Computed values

Calculations on a Ga atom (bonded to 4 O; 3.40 Å from the defect) at interstitial H (charge -1; as H on metal; nearest metals In at 1.8 Å, In at 2.0 Å, In at 3.3 Å, Zn at 3.4 Å and Ga at 3.4 Å) in amorphous InGaZnO4 of low density (5.53 g/cm³) with LAK on r²SCAN geometries (remark: such values missed their lab check; a learned potential made the glass; usually not the lowest form at this charge) yield a quadrupole coupling C_Q of ⁷¹Ga of -23.6 MHz.
With DFT (r2SCAN), we obtain for a Ga atom (bonded to 4 O; to 5 O without the defect; 2.21 Å from the defect) at an O vacancy (charge 0; the missing O was bonded to 1 In, 2 Ga and 1 Zn; nearest metals In at 1.7 Å, Ga at 2.0 Å, Zn at 2.1 Å, Ga at 2.2 Å and In at 3.7 Å) in non-crystalline In–Ga–Zn oxide with [In]:[Ga]:[Zn] = 3:1:2 (remark: such values missed their lab check; a learned potential made the glass; it may ionize in a larger cell; the sign means little, as η is near 1) a quadrupole coupling C_Q of ⁷¹Ga of -19.1 MHz and a field-gradient asymmetry η of 0.94.
Calculations on a Ga atom (bonded to 5 O; to 4 O without the defect; 3.18 Å from the defect) at interstitial H (charge +1; as a hydroxyl; nearest metals Ga at 2.3 Å, Ga at 2.6 Å, Ga at 2.7 Å, Ga at 2.8 Å and Ga at 2.9 Å) in amorphous Ga2O3 with DFT (r2SCAN) (remark: such values missed their lab check; a learned potential made the glass; includes a lasting rearrangement of the glass) yield a quadrupole coupling C_Q of ⁷¹Ga of 22.0 MHz and a field-gradient asymmetry η of 0.55.
Calculations on a Ga atom (bonded to 5 O; to 4 O without the defect; 2.37 Å from the defect) at interstitial H (charge +1; as a hydroxyl; nearest metals Ga at 2.4 Å, In at 2.6 Å, In at 2.7 Å, In at 3.0 Å and Ga at 3.3 Å) in non-crystalline In–Ga–Zn oxide with [In]:[Ga]:[Zn] = 2:2:1 with DFT (r2SCAN) (remark: such values missed their lab check; a learned potential made the glass; includes a lasting rearrangement of the glass) yield a quadrupole coupling C_Q of ⁷¹Ga of -15.6 MHz and a field-gradient asymmetry η of 0.44.
Calculations on a Ga atom (with a share of the trapped electrons; neighbours O at 1.90, 1.92 and 1.93 Å; nearest metal Ga at 2.57 Å; 1.55 Å from the defect) at an O vacancy (charge 0; the missing O was bonded to 2 Ga and 1 Zn; nearest metals Ga at 1.5 Å, Ga at 1.8 Å, Zn at 2.7 Å, Ga at 3.4 Å and Zn at 3.5 Å) in amorphous In-Ga-Zn oxide (In:Ga:Zn = 1:3:2) with LAK on r²SCAN geometries (remark: such values missed their lab check; a learned potential made the glass) yield a quadrupole coupling C_Q of ⁷¹Ga of -16.3 MHz and a field-gradient asymmetry η of 0.46.
With HSE06 on r²SCAN geometries, we obtain for a Ga atom (with a share of the trapped electrons; neighbours O at 1.84, 1.86 and 1.90 Å; nearest metal Zn at 2.51 Å; 1.63 Å from the defect) at an O vacancy (charge 0; the missing O was bonded to 1 Ga and 2 Zn; nearest metals Zn at 1.5 Å, Ga at 1.6 Å, Zn at 1.8 Å, Zn at 3.4 Å and In at 3.6 Å) in non-crystalline In–Ga–Zn oxide with [In]:[Ga]:[Zn] = 1:1:4 (remark: such values missed their lab check; a learned potential made the glass) a quadrupole coupling C_Q of ⁷¹Ga of 14.7 MHz and a field-gradient asymmetry η of 0.84.
Calculations on a Ga atom (bonded to 4 O; 3.22 Å from the defect) at an O vacancy holding one H (charge -1; as H on metal; the missing O was bonded to 1 In and 2 Ga; nearest metals Ga at 1.7 Å, In at 1.8 Å, Ga at 2.3 Å, Ga at 3.2 Å and Ga at 3.3 Å) in non-crystalline In–Ga–Zn oxide with [In]:[Ga]:[Zn] = 1:4:1 with LAK on r²SCAN geometries (remark: such values missed their lab check; a learned potential made the glass; metals trap two of the electrons, and in HSE06 such forms are almost never as stable as charge +1) yield a quadrupole coupling C_Q of ⁷¹Ga of -13.1 MHz.
With LAK on r²SCAN geometries, we obtain for a Ga atom (bonded to 5 O at 1.85 to 2.34 Å) in amorphous In-Ga oxide (In:Ga = 1:1) (defect-free, quenched sample 2) (remark: such values missed their lab check; a learned potential made the glass) a quadrupole coupling C_Q of ⁷¹Ga of 13.7 MHz.
Calculations on a Ga atom (bonded to 4 O; 3.66 Å from the defect) at interstitial H (charge +1; as a hydroxyl; nearest metals Ga at 2.3 Å, Zn at 2.4 Å, Ga at 2.5 Å, Zn at 2.7 Å and Ga at 2.9 Å) in non-crystalline In–Ga–Zn oxide with [In]:[Ga]:[Zn] = 1:2:1 with HSE06 on r²SCAN geometries (remark: such values missed their lab check; a learned potential made the glass) yield a quadrupole coupling C_Q of ⁷¹Ga of 25.0 MHz.
With r²SCAN with semicore states, we obtain for a Ga atom (bonded to 5 O at 1.84 to 2.18 Å) in amorphous Ga-Zn oxide (Ga:Zn = 5:1) (defect-free, quenched sample 2) (remark: such values missed their lab check; a learned potential made the glass; the sign means little, as η is near 1) a quadrupole coupling C_Q of ⁷¹Ga of 16.4 MHz.
With DFT (r2SCAN), we obtain for a Ga atom (bonded to 4 O; 1.72 Å from the defect) at an O vacancy (charge +2; the missing O was bonded to 3 Ga; nearest metals Ga at 1.7 Å, Ga at 2.1 Å, Ga at 2.2 Å, Ga at 2.4 Å and Ga at 3.2 Å) in In-Ga-O in the amorphous phase (In:Ga at. ratio 1:5) (remark: such values missed their lab check; a learned potential made the glass) a quadrupole coupling C_Q of ⁷¹Ga of -16.7 MHz and a field-gradient asymmetry η of 0.23.
With DFT (r2SCAN), we obtain for a Ga atom (bonded to 4 O; to 5 O without the defect; 3.97 Å from the defect) at interstitial H (charge -1; as H on metal; nearest metals Ga at 1.7 Å, In at 1.9 Å, Zn at 2.7 Å, In at 3.1 Å and Zn at 3.2 Å) in amorphous In-Ga-Zn oxide (In:Ga:Zn = 1:1:2) (remark: such values missed their lab check; a learned potential made the glass; usually not the lowest form at this charge) a quadrupole coupling C_Q of ⁷¹Ga of -14.1 MHz and a field-gradient asymmetry η of 0.37.